DFT-r2SCAN predicts that Tl2VSe2F (space group P21/m) has a Curie temperature of 315 K, a mean field temperature of 860 K, a Curie Weiss temperature of 860 K, a magnon bandwidth of 347 meV, a spin wave stiffness of 115 meV Å² and an exchange stiffness of 0.67 pJ/m.

DFT-r2SCAN gives In4NbTi5 (space group P4/mmm) a Curie temperature of 638 K, a mean field temperature of 851 K, a Curie Weiss temperature of 211 K and a magnon bandwidth of 580 meV.